InGaZnO4 with an amorphous structure, O atom (of those within 4 Å) whose 1s level changes most at an O vacancy (charge 0) / LAK on r2SCAN geometries (remark: such values missed their lab check; a learned potential made the glass; some sites may ionize in a larger cell; some sites include a lasting rearrangement of the glass) / unsigned ¹⁷O QCC (C_Q), avg. of 64 sites 3.37 MHz / smallest absolute ¹⁷O NQCC (C_Q) of 64 oxygen sites 0.94 MHz / largest absolute ¹⁷O NQCC (C_Q) of 64 oxygen sites 6.05 MHz / 1σ variation over 64 sites in the unsigned ¹⁷O NMR quadrupolar coupling C_Q 1.17 MHz / mean abs(C_Q) of ¹⁷O bonded to 2 Ga and 1 Zn (3 sites) 4.96 MHz / mean abs(C_Q) of ¹⁷O bonded to 1 Ga and 2 Zn (6 sites) 3.69 MHz
clean Ru(0001) surface, MoCl5 adsorbed on a full inhibitor layer of bis(dimethylamino)dimethylsilane (bound by SiMe2(NMe2)2 → SiC6H17N2* + ½ H2; 1.9 per nm²), less one molecule per cell,, 1.57 nm² supercell / transition-state theory on optB88-vdW//r2SCAN+rVV10 (remark: not checked against measurements; with estimated vibrations) / Arrhenius activation energy E_a,des for desorption of the intact molecule, T = 400 °C 5.20 eV / common logarithm of k_des in s⁻¹ for the molecularly adsorbed species leaving intact at 250 °C -31.5 / common logarithm of k_des in s⁻¹ for the molecularly adsorbed species leaving intact at 400 °C -20.3 / common logarithm of k_des in s⁻¹ for the molecularly adsorbed species leaving intact at 550 °C -13.2
fcc Cu/CsCl-type OsSi interface with (111)/(110) orientation, stack given from the bottom up, 18/8 in-plane cell matching, maximum strain 1.5%, parallel close-packed rows / PBEsol + Landauer transport (remark: the same calculation in r2SCAN missed its lab check on sharp joins of pure metals; an idealized interface) / RA product 4.55 fΩ m² / mean reflection coefficient for electrons arriving from the bottom Cu layer 85.2 % / mean reflection probability, electrons incident from upper OsSi 65.1 % / specific Landauer conductance (per unit area) 0.1652 ×10¹⁵ S/m²
isolated neutral K–Se diatomic system, lowest state found, φ defined by V(r) = (Z_1Z_2e²/4πε_0r)φ(r) / scalar-relativistic r2SCAN (remark: not checked against measurements) / screening function of the repulsive pair potential at 0.5 Å 0.0654 / screening function of the repulsive pair potential at 0.6 Å 0.0436 / screening function of the repulsive pair potential at 0.7 Å 0.0311 / screening function of the repulsive pair potential at 0.8 Å 0.0231 / screening function of the repulsive pair potential at 0.9 Å 0.0173 / screening function of the repulsive pair potential at 1 Å 0.0128
amorphous Al2O3 surface with an OH density of 7.2 nm⁻², MoO2Cl2 adsorbed on a full inhibitor layer of methanesulfonic acid (bound by MeSO3H + OH* → CH3SO3* + H2O; 3.6 per nm²), supercell area 1.11 nm², p_gas = 10 Pa / transition-state theory on HSE06-D3(BJ)//r2SCAN+rVV10 (remark: not checked against measurements; one patch of a glass that a learned potential made; the slab has a lower form; with estimated vibrations) / lg θ_eq for molecular adsorption at 400 °C, with no reactions considered -6.5
Pt5SiSb in P4/mmm, r2SCAN structure / LAK / a-axis ρ₀λ figure of merit in the constant-mean-free-path approximation 20.5 ×10⁻¹⁶ Ω m² / c-axis ρ₀λ figure of merit in the constant-mean-free-path approximation 11.4 ×10⁻¹⁶ Ω m² / ρ_0λ from the directionally averaged conductivity in the constant-mean-free-path approximation 16.2 ×10⁻¹⁶ Ω m²
rutile TiO2, (110) film at -1% biaxial strain, space group Imma, the ideal rutile cell's axes a ≤ b, single domain at 0 K and fixed strain / r2SCAN+rVV10 with PBEsol's Born charges and ε∞ (remark: this method missed its lab check; undoped rutile TiO2 comes out much too soft) / static relative permittivity ε_r (lowest principal value) 97.7 / median eigenvalue of the static permittivity tensor ε_s 213 / static relative permittivity ε_r (maximum principal value) 213
amorphous In-Ga-Zn oxide (In:Ga:Zn = 2:1:1), O atom (neighbours Ga at 1.88 Å (which has 4 O), Zn at 1.94 Å (4 O), Zn at 2.03 Å (4 O), Ga at 2.23 Å (5 O)), defect-free, quenched sample 1, 1 eV broadening, energy scale calibrated to ZnO's measured peak / r2SCAN with a full core hole (remark: not checked against measurements; a learned potential made the glass) / O K-edge absorption cross section at the 1st of 2 peaks 1.31 Mb / O K-edge absorption cross section at the 2nd of 2 peaks 1.13 Mb
zincblende indium monophosphide in F-43m, P vacancy (VP), charge +2, spin 1/2, about C3v symmetry, nucleus: P with 4 In at 2.55 to 2.56 Å, 6.27 Å from the atom with the most spin, mean of 6 alike / DFT-HSE06 (remark: this charge is never the stable one; the isotropic part lacks core polarization) / ³¹P isotropic hyperfine interaction a_iso 11.7 MHz / dipolar ³¹P hyperfine coupling T (A∥ = A_iso + 2T) 1.02 MHz
an isolated pair of neutral K and Zn atoms, lowest electronic state found, spin-unrestricted / scalar-relativistic r2SCAN / net number of unpaired spins at a separation of 1.1 Å 1 / net number of unpaired spins at a separation of 1.2 Å 1 / net number of unpaired spins at a separation of 1.3 Å 1 / net number of unpaired spins at a separation of 1.4 Å 1 / net number of unpaired spins at a separation of 1.5 Å 1 / net number of unpaired spins at a separation of 1.6 Å 1
amorphous-phase Si2N2O, reaction Si-O + HBr → Si-Br + H-O of one molecule with one Si-O bond, at one 1.63 Å bond picked for a low transition state and for a low product, with the attacked Si bonded to 3 O and 1 N, and the leaving O to 2 Si at an angle of 120° to the bond, before the molecule comes / r2SCAN+rVV10 (remark: a learned potential made the glass) / partial charge of the attacked silicon from Bader analysis 3.19 e / leaving O Bader charge -1.62 e
(010)-oriented monoclinic HfO2 between two (001)-oriented TiN electrodes with O added at an areal density of 3.7 nm⁻², O atom (bonded to 1 Ti at 1.94 Å and 2 Hf at 2.02 to 2.29 Å; 5.2 Å from the defect's centre; 2.0 Å into the monoclinic HfO2(010) from the electrode's outer plane) at an O vacancy (4.3 Å into the monoclinic HfO2(010) from the electrode's outer plane) in a stack / PBEsol ΔSCF on r2SCAN geometries (remark: atoms' shifts narrowly missed their lab check; one small model of the interface; includes a wider rearrangement of the stack) / O 1s BE shift vs. the same atom without the defect 0.39 eV / O 1s initial-state shift referenced to the same atom without the defect 0.25 eV / final-state relaxation contribution to the O 1s BE shift vs. the same atom with no defect 0.14 eV
Mo in Im-3m, step along [1-10] on the (110) surface, unreconstructed, one layer high, from the vicinal (5 5 -2) surface with terraces 7.8 Å wide, for the Mo atom with 13 neighbours within 3.25 Å / DFT-PBEsol / outward displacement from the bulk position normal to the vicinal surface 0.07 angstrom / mean bond-length relaxation (d − d_bulk)/d_bulk -0.9 % / centre of gravity of the occupied d states referenced to the Fermi energy -2.70 eV
TiReSi in P-62m, r2SCAN structure / HSE06 + Boltzmann transport with a constant relaxation time (remark: the same calculation in r2SCAN missed its lab check on Hall coefficients for a constant mean free path; so anisotropic that a polycrystal's value can lie far from the mean) / ordinary R_H (B ∥ a, B → 0, 295 K) 8.88 ×10⁻¹⁰ m³/C / ordinary weak-field Hall coefficient at 295 K with the field along the c axis (negative for electron-like carriers) 6.06 ×10⁻¹⁰ m³/C / direction-averaged ordinary low-field Hall coefficient R_H at 295 K (negative for electrons) 7.94 ×10⁻¹⁰ m³/C
α-cristobalite SiO2(101) with 4.9 single silanols per nm², O atom (in C6H17N2OZr; bonded to H and Zr; accepting an H bond from O) of the adsorbed product of the step O-Zr(NEtMe)3* + H2O → O-Zr(NEtMe)2(OH)* + HNEtMe (earlier: Zr(NEtMe)4 binds at O-H and loses NEtMe as HNEtMe), coverage 0.61 per nm² / HSE06 ΔSCF on r2SCAN+rVV10 geometries (remark: its lab check passed, but had no case like this; the product may have lower forms) / O 1s XPS peak position on a binding-energy scale zeroed at the adsorbate-free surface's vacuum level and calibrated with one measured line 536.97 eV / XPS chemical shift of O 1s from the substrate component -0.98 eV
GaAs (gallium monoarsenide) in F-43m, Mn_Ga at the Ga core of the 30° Shockley partial dislocation, Burgers vector 1/6⟨112⟩, line along ⟨110⟩, glide plane (111), core structure: glide set, with its core atoms paired along the line, one defect per 16.0 Å of line / DFT-r2SCAN (remark: this method missed its lab check in Si; includes the potential of a charged line, which depends on the cell) / defect–dislocation binding energy at E_F = E_V + 0.18 eV, positive for attraction 0.64 eV / defect–dislocation binding energy at E_F = E_V + 0.88 eV, positive for attraction 0.17 eV